Calculated properties

monoclinic Cu₂CdSiTeSe₃ [Cm], terbium substitutional on cadmium (TbCd) | r2SCAN with HSE06 band edges (remark: 4f levels left out) | transition level above valence band (+1/0) 1.36 eV | transition level below conduction band (+1/0) 0.01 eV
half-Heusler TaCoSn [F-43m], interstitial H | r2SCAN with HSE06 band edges | transition level above valence band (+1/0) 1.51 eV | transition level below conduction band (+1/0) 0.02 eV
orthorhombic Ba₄RhSbO₈ [Cmmm], rhodium self-interstitial (Rhᵢ) | r2SCAN with HSE06 band edges (remark: further charges may be stable) | transition level above valence band (+2/+1) 0.74 eV | transition level below conduction band (+2/+1) 1.11 eV
HgZn2S3 [Fdd2], Zn vacancy, site 8a at 0 0 0.5 | r2SCAN with HSE06 band edges (remark: further charges may be stable) | transition level above valence band (+4/+2) 0.02 eV | transition level below conduction band (+4/+2) 2.09 eV | transition level above valence band (+2/0) 0.49 eV | transition level below conduction band (+2/0) 1.61 eV | transition level above valence band (0/-2) 0.73 eV | transition level below conduction band (0/-2) 1.37 eV
monoclinic WO₃ [P2₁/c], phosphorus substitutional on tungsten (PW) | hybrid DFT (HSE06) | transition level above valence band (+3/+2) 0.98 eV | transition level below conduction band (+3/+2) 2.09 eV | transition level above valence band (+2/+1) 1.68 eV | transition level below conduction band (+2/+1) 1.40 eV | transition level above valence band (+1/-1) 1.89 eV | transition level below conduction band (+1/-1) 1.19 eV
pyrite-type RuS2 [Pa-3], Cl on S's site | hybrid DFT (HSE06) | transition level above valence band (+1/0) 1.37 eV | transition level below conduction band (+1/0) 0.37 eV
MgSiP2 [Pna21], P vacancy, site 4a at 0.1 0.15 0.4 | r2SCAN with HSE06 band edges (remark: further charges may be stable) | transition level above valence band (+3/+2) 0.42 eV | transition level below conduction band (+3/+2) 2.12 eV | transition level above valence band (+2/+1) 0.51 eV | transition level below conduction band (+2/+1) 2.04 eV | transition level above valence band (+1/0) 1.18 eV | transition level below conduction band (+1/0) 1.37 eV
wurtzite ZnO, tin–indium complex (SnZn–InZn) | hybrid DFT (HSE06) | transition level above valence band (+3/+2) 1.93 eV | transition level below conduction band (+3/+2) 0.60 eV | transition level above valence band (+2/+1) 1.97 eV | transition level below conduction band (+2/+1) 0.56 eV
rhombohedral In₆TeO₁₂ [R3̄], magnesium substitutional on indium (MgIn) | r2SCAN with HSE06 band edges | transition level above valence band (+2/+1) 0.77 eV | transition level below conduction band (+2/+1) 2.10 eV | transition level above valence band (+1/0) 0.91 eV | transition level below conduction band (+1/0) 1.96 eV | transition level above valence band (0/-1) 1.01 eV | transition level below conduction band (0/-1) 1.86 eV
orthorhombic Sr₂TbAlSe₅ [Cmc2₁], antisite strontium on the terbium sublattice (SrTb) | r2SCAN+rVV10 with HSE06 band edges (remark: further charges may be stable; 4f levels left out) | transition level above valence band (0/-1) 0.38 eV | transition level below conduction band (0/-1) 2.08 eV
molybdenite (MoS₂) [P6₃/mmc], zinc at an interstitial site (Znᵢ) | r2SCAN+rVV10 with HSE06 band edges (remark: further charges may be stable) | transition level above valence band (+2/+1) 0.53 eV | transition level below conduction band (+2/+1) 0.94 eV | transition level above valence band (+1/0) 0.85 eV | transition level below conduction band (+1/0) 0.62 eV
rutile GeO₂, germanium vacancy (VGe) | DFT (r2SCAN) (remark: v_Ge(-4) may not be converged; v_Ge can rearrange into a lower defect) | transition level above valence band (-3/-4) 1.32 eV
wurtzite AlAs, vanadium substitutional on aluminum | r2SCAN with HSE06 band edges | transition level above valence band (+1/0) 0.06 eV | transition level below conduction band (+1/0) 2.34 eV | transition level above valence band (0/-1) 1.71 eV | transition level below conduction band (0/-1) 0.69 eV
Sr3Co(CN)3 [P63/m], Co vacancy | hybrid DFT (HSE06) (remark: further charges may be stable) | transition level above valence band (+3/+1) 0.09 eV | transition level below conduction band (+3/+1) 1.60 eV
rhombohedral BaMg₃(CO₃)₄ [R32], antisite barium on the magnesium sublattice (BaMg) | r2SCAN with HSE06 band edges (remark: further charges may be stable) | transition level above valence band (+1/0) 1.36 eV | transition level below conduction band (+1/0) 5.45 eV
HgCd3Te4 [P-4m2], Te vacancy, site 2g at 0 0.5 0.13 | hybrid DFT (HSE06) | transition level above valence band (+2/0) 0.65 eV | transition level below conduction band (+2/0) 0.47 eV
4H-SiC, vacancy–magnesium complex (VC–MgSi) | hybrid DFT (HSE06) (remark: at or just beyond a band edge in HSE06) | transition level above valence band (+2/+1) -0.08 eV | transition level below conduction band (+2/+1) 3.22 eV
triclinic C₁₁H₁₆Cl₃N₅Pd [P1̄], selenium substitutional on chlorine (SeCl), site multiplicity 2, Wyckoff letter i, coordinates 0.05, 0.89, 0.79 | r2SCAN+rVV10 with HSE06 band edges | transition level above valence band (+1/0) 0.38 eV | transition level below conduction band (+1/0) 3.48 eV | transition level above valence band (0/-1) 2.21 eV | transition level below conduction band (0/-1) 1.66 eV
monoclinic Zn₃Se₂S [Cc], fluorine substitutional on sulfur (FS) | r2SCAN with HSE06 band edges | transition level above valence band (+1/-1) 2.11 eV | transition level below conduction band (+1/-1) 0.56 eV
NaErO2 [C2/c], Er vacancy, site 4e at 0 0.31 0.25 | r2SCAN with HSE06 band edges (remark: further charges may be stable; 4f levels left out) | transition level above valence band (+2/+1) 0.33 eV | transition level below conduction band (+2/+1) 5.54 eV | transition level above valence band (-2/-3) 2.21 eV | transition level below conduction band (-2/-3) 3.66 eV
tetragonal BaMgBiF [P4/nmm], fluorine vacancy (VF) | hybrid DFT (HSE06) | transition level above valence band (+1/0) 1.10 eV | transition level below conduction band (+1/0) 0.40 eV
trigonal BaGeTeO₆ [P312], antisite germanium on the tellurium sublattice (GeTe) | r2SCAN with HSE06 band edges | transition level above valence band (0/-1) 1.78 eV | transition level below conduction band (0/-1) 3.24 eV | transition level above valence band (-1/-2) 2.43 eV | transition level below conduction band (-1/-2) 2.60 eV
Cu2InAlSe4 [I-4], interstitial H | r2SCAN with HSE06 band edges | transition level above valence band (+1/-1) 0.98 eV | transition level below conduction band (+1/-1) 0.49 eV
tetragonal HfO₂ [P4₂/nmc], nitrogen substitutional on oxygen (NO) | r2SCAN with HSE06 band edges (remark: further charges may be stable) | transition level above valence band (+3/+1) 1.94 eV | transition level below conduction band (+3/+1) 4.42 eV | transition level above valence band (+1/-1) 2.31 eV | transition level below conduction band (+1/-1) 4.06 eV